First-principles data

1. C8H20Br2CoO6 [P-1]: r2SCAN+rVV10 average phonon frequency of the Co atoms 185 cm⁻¹, average phonon frequency of the H atoms 1701 cm⁻¹, average phonon frequency of the C atoms 828 cm⁻¹, average phonon frequency of the O atoms 504 cm⁻¹, average phonon frequency of the Br atoms 95 cm⁻¹
2. V2MoSiO6 [P1, triclinic]: r2SCAN+U average phonon frequency of the V atoms 284 cm⁻¹, average phonon frequency of the Mo atoms 221 cm⁻¹, average phonon frequency of the Si atoms 468 cm⁻¹, average phonon frequency of the O atoms 499 cm⁻¹
3. AuSb2 (gold diantimonide) [Pa-3, cubic]: r2SCAN average phonon frequency of the Au atoms 89 cm⁻¹, average phonon frequency of the Sb atoms 115 cm⁻¹
4. Mg3VO4 [P2/c]: r2SCAN+U average phonon frequency of the Mg atoms 344 cm⁻¹, average phonon frequency of the V atoms 279 cm⁻¹, average phonon frequency of the O atoms 446 cm⁻¹
5. RbFeSe2 [C2/c]: r2SCAN+rVV10 average phonon frequency of the Rb atoms 69 cm⁻¹, average phonon frequency of the Fe atoms 211 cm⁻¹, average phonon frequency of the Se atoms 130 cm⁻¹
6. YPt2Si2 [P4/nmm, tetragonal]: r2SCAN average phonon frequency of the Y atoms 130 cm⁻¹, average phonon frequency of the Pt atoms 104 cm⁻¹, average phonon frequency of the Si atoms 309 cm⁻¹
7. SrSi2B2O8 [Pnma, orthorhombic]: r2SCAN average phonon frequency of the Sr atoms 133 cm⁻¹, average phonon frequency of the Si atoms 610 cm⁻¹, average phonon frequency of the B atoms 832 cm⁻¹, average phonon frequency of the O atoms 557 cm⁻¹
8. BaCu2O2 [I4_1/amd, tetragonal]: r2SCAN average phonon frequency of the Ba atoms 92 cm⁻¹, average phonon frequency of the Cu atoms 160 cm⁻¹, average phonon frequency of the O atoms 397 cm⁻¹
9. RbPdF3 [Pm-3m]: r2SCAN average phonon frequency of the Rb atoms 77 cm⁻¹, average phonon frequency of the Pd atoms 178 cm⁻¹, average phonon frequency of the F atoms 233 cm⁻¹
10. Bi4V2O11 [P-1, triclinic]: r2SCAN average phonon frequency of the Bi atoms 96 cm⁻¹, average phonon frequency of the V atoms 406 cm⁻¹, average phonon frequency of the O atoms 375 cm⁻¹
11. KVO2(SeO4)·3H2O [P2_1, monoclinic]: r2SCAN average phonon frequency of the K atoms 104 cm⁻¹, average phonon frequency of the V atoms 363 cm⁻¹, average phonon frequency of the H atoms 1683 cm⁻¹, average phonon frequency of the Se atoms 333 cm⁻¹, average phonon frequency of the O atoms 427 cm⁻¹
12. ZrSn2 [Fddd, orthorhombic]: r2SCAN average phonon frequency of the Zr atoms 154 cm⁻¹, average phonon frequency of the Sn atoms 118 cm⁻¹
13. Sr6GaRu2O12 [C2/m, monoclinic]: r2SCAN phonon band centre 286 cm⁻¹, Debye temperature from the first moment of the phonon density of states 548 K, largest gap in the phonon spectrum 44 cm⁻¹, zero-point energy 53.1 meV atom⁻¹, gravimetric heat capacity at constant volume (298 K) 0.441 J/g·K
14. CaAg2F6 [P-1, triclinic]: r2SCAN+rVV10 average phonon frequency of the Ag atoms 142 cm⁻¹, average phonon frequency of the Ca atoms 217 cm⁻¹, average phonon frequency of the F atoms 268 cm⁻¹
15. PtSi3P2 [P1, triclinic]: r2SCAN average phonon frequency of the Pt atoms 137 cm⁻¹, average phonon frequency of the Si atoms 350 cm⁻¹, average phonon frequency of the P atoms 340 cm⁻¹
16. pyrite platinum diphosphide: r2SCAN average phonon frequency of the Pt atoms 158 cm⁻¹, average phonon frequency of the P atoms 375 cm⁻¹